DFT results

PdPtGeSi in Pm | AM05 | calculated band gap: 0.00 eV
GaB5As6 in Pmm2, B_As^× (site 3 of 4), 24-atom cell, from the pure elements | GGA-PBEsol (remark: doubtful) | defect formation energy: 2.42 eV